First-principles data

Task: estimate the RPBE result for a (010)-cut slab of Cu-Al compound Cu₂Al₃ (~9 Å slab cut parallel to {331} of the cubic parent structure, with Mg occupying the outermost Al sites).
Answer: work function Φ 3.60 eV

Task: estimate the WC result for the (112̄0) facet of strontium aluminum silicide (SrAl₂Si₂) [P3̄m1] (6.3 Å slab).
Answer: work function Φ 3.81 eV

Task: estimate the GGA-PBEsol result for a CaF2-type CoSi₂(111) slab (6.2 Å slab).
Answer: work function Φ 5.21 eV
In the lab, CoSi2 (Fm-3m) shows a work function of 4.4 eV (approximate mid-value of reported values).

Task: estimate the LDA result for a neutral Ga-on-S antisite in a sheet of GaS (36-atom cell) (remark: doubtful).
Answer: work function Φ 5.17 eV

Task: estimate the rev-vdW-DF2 result for an ordered Hf₀.₅Zr₀.₅Se₂(112̄0) slab [R3̄m] (9.9 Å slab).
Answer: work function Φ 5.08 eV

Task: estimate the PW91 result for a Ge₂Si₄W₃(010) slab [C2/m] (4.6 Å slab).
Answer: work function Φ 4.52 eV

Q: What does r²SCAN give for a freestanding sheet of S₂SeSnTeZr (remark: doubtful)?
A: The work function Φ is 5.32 eV.

Task: estimate the GGA-PBEsol result for the (110) facet of Ti-Ru-Al compound TiRu₂Al [P4/mmm] (10.7 Å slab).
Answer: work function Φ 4.71 eV

Task: estimate the RPBE result for the (100) facet of cobalt hafnium silicide (Co₂HfSi₂) [I4/mmm] (7.4 Å slab).
Answer: work function Φ 4.44 eV

Task: estimate the GGA-PBEsol result for the (001) surface of orthorhombic CoTe2 [Pnnm] (9.8 Å film).
Answer: work function Φ 4.76 eV

Q: What does r²SCAN give for the (100) surface of NbMoAs2 [Imm2] (8.3 Å film)?
A: The work function Φ is 4.36 eV.

Q: What does LDA give for the (010) surface of TiMo [Cmmm] (6.9 Å film)?
A: The work function Φ is 4.92 eV.

Task: estimate the GGA-PBE result for the (112̄0) facet of Hf-Mg compound HfMg [P6̄m2] (9.1 Å slab).
Answer: work function Φ 3.47 eV

Task: estimate the GGA-PBEsol result for the (112̄0) facet of chromium nitride (CrN) [P6̄m2] (4.0 Å slab) (remark: doubtful).
Answer: work function Φ 4.39 eV

Q: What does GGA-PBEsol give for a (110)-cut slab of Co-Al compound CoAl (roughly 8 Å in thickness, outermost Al sites occupied by Fe)?
A: The work function Φ is 5.06 eV.

Q: What does GGA-PBE give for the (112̄0) facet of cobalt nickel arsenide (CoNiAs₂) [P3̄m1] (7.2 Å slab)?
A: The work function Φ is 4.96 eV.

Task: estimate the PBE+D3(BJ) result for a sheet of Hf2SSeTe2 [Pm] (1 layer).
Answer: work function Φ 4.69 eV

Q: What does MS2 give for a CsCl-type AlFe(110) slab (10.1 Å slab)?
A: The work function Φ is 4.60 eV.

Q: What does PW91 give for Sb-site Hf (Hf_Sb) (site 1 of 2) in a sheet of Bi₂S₃Sb₂Te₃ (sublattice concentration 1/4) (remark: doubtful)?
A: The work function Φ is 4.57 eV.

Task: estimate the GGA-PBEsol result for the (110) surface of AgPAsI [Pmm2] (8.2 Å film).
Answer: work function Φ 5.18 eV

Q: What does GGA-PBE give for the (11-20) surface of PbSiGe2 [R3m] (8.3 Å film)?
A: The work function Φ is 4.30 eV.

Task: estimate the GGA-PBE result for S-site P (P_S) in a sheet of SSeTi (sublattice concentration 1/12) (remark: doubtful).
Answer: work function Φ 5.66 eV

Q: What does GGA-PBEsol give for Sb substituting for Se in a sheet of In2SeS (1 in 9) (remark: doubtful)?
A: The work function Φ is 5.91 eV.

Q: What does GGA-PBEsol give for the (001) facet of vanadium silicide (VSi₂) [Fddd] (6.2 Å slab)?
A: The work function Φ is 4.25 eV.
In experiments on VSi2 (P6222), the work function is 3.2 eV (298 K).

Q: What does PBE+D3 give for a freestanding sheet of GeSSe [P2/m] (N = 2 layers)?
A: The work function Φ is 5.52 eV.

Q: What does r2SCAN+SOC give for a (010) film of WRuO4 (about 14 Å thick ({110} on the underlying tetragonal axes), with Se for the outermost O)?
A: The work function Φ is 4.78 eV.

Q: What does r²SCAN give for the (010) facet of platinum palladium silicide (PtPdSi₂) [Pmc2₁] (12.0 Å slab)?
A: The work function Φ is 4.81 eV.

Task: estimate the GGA-PBE result for a freestanding sheet of indium vanadium selenide (InVSe₄) [P2/m] (1 ML).
Answer: work function Φ 5.70 eV

Task: estimate the SCAN result for a SeTe(110) slab [P4/mmm] (17.2 Å slab).
Answer: work function Φ 4.77 eV

Task: estimate the LDA result for a freestanding sheet of zirconium tin selenide (ZrSnSe₄) [P2/m] (1 ML).
Answer: work function Φ 5.96 eV

Q: What does GGA-PBE give for the (001) facet of Nb-W compound Nb₂W₅ [C2/m] (10.5 Å slab)?
A: The work function Φ is 3.28 eV.

Task: estimate the LDA+SOC result for the (111) facet of actinium hydride (AcH₂) [Fm3̄m] (6.7 Å slab).
Answer: work function Φ 2.52 eV